Simulation summary

We ran r2SCAN meta-GGA on B at an interstitial site in tantalum nitride (P-62m, hexagonal) (another low-energy configuration, substitutional B on the N sublattice with the ejected N left off-lattice, B with 5 Ta and 1 N neighbors and 0.06 Å from the closest N site of the perfect crystal) and found that its d$_{min}$(B-Ta) is 2.09 Å and its d$_{min}$(B-N) is 2.38 Å.